DFT results

crystal & system & method & remark & result \\
\hline
bare hexagonal La2O3(0001) & Ru atom (bonded to 4 O, and to O of the surface) of intact adsorbed RuO4, coverage 0.83 per nm² & r2SCAN+rVV10 & - & shortest Ru–O bond length 1.70 angstrom; longest Ru–O bond length 1.73 angstrom; Ru–O bond length to the surface 2.13 angstrom; z − z(top heavy atom of the adsorbate-free surface) 2.2 angstrom \\
hydroxylated m-HfO$_{2}$($\bar{1}$11) with 2.3 terminal OH, 2.3 bridging OH and 2.3 H$_{2}$O per nm² & Ru atom (bonded to 4 O, and to 2 O of the surface) of intact adsorbed RuO4, coverage 0.76 per nm² & r2SCAN+rVV10 & a bond of the surface opens & shortest Ru–O bond length 1.69 angstrom; longest Ru–O bond length 1.81 angstrom; distance from Ru to the nearest surface O atom 2.19 angstrom; distance from Ru to the farthest surface O atom bonded to it 2.28 angstrom; z − z(top heavy atom of the adsorbate-free surface) 0.7 angstrom \\